Computed values

| formula | case | method | remark | initial-state O 1s core-level shift (CLS) from the mean O binding energy in the defect-free film [eV] | initial-state oxygen 1s core-electron binding energy minus that of the same atom without the defect [eV] |
|---|---|---|---|---|---|
| low-density amorphous structure of InGaZnO4 at 5.53 grams per cubic centimetre | O atom (bonded to 2 In and 1 Zn; 3.30 Å from the defect) at interstitial H (charge +1; as a hydroxyl; nearest metals Ga at 2.5 Å, In at 2.7 Å, In at 2.7 Å, In at 2.8 Å and Zn at 3.1 Å) | DFT (r2SCAN) | not checked against measurements; a learned potential made the glass; without the cell's charged background, about 0.2 eV higher per unit of positive charge; with the core hole its sign may differ | 0.03 | 0.03 |